## 2H-AlN, Li_Al-Ti_Al associate, charge 0, spin 1/2, about Cs symmetry, nucleus: N with 3 Al at 1.82 to 1.84 Å and 1 Li at 1.94 Å, 3.33 Å from the atom with the most spin, mean of 2 alike
PBEsol on HSE06 geometries results
isotropic hyperfine parameter A_iso of ¹⁴N: 3.53 MHz
dipolar hyperfine coupling T of ¹⁴N (A∥ = A_iso + 2T): 3.91 MHz
spin-up minus spin-down electron count in the atom's Voronoi cell: 0.081 electrons

## α-GaN, As_N-Zn_Ga associate, charge 0, spin 1/2, about Cs symmetry, nucleus: N with 3 Ga at 1.92 to 1.93 Å and 1 Zn at 1.96 Å, 3.27 Å from the atom with the most spin
HSE06 results
isotropic hyperfine parameter A_iso of ¹⁴N: 6.90 MHz
dipolar hyperfine coupling T of ¹⁴N (A∥ = A_iso + 2T): 3.62 MHz
¹⁴N nuclear quadrupole coupling constant: -0.69 MHz
quadrupole asymmetry parameter: 0.74
spin-up minus spin-down electron count in the atom's Voronoi cell: 0.066 electrons
l = 0 projected spin population in the atom's PAW sphere: 0.003 electrons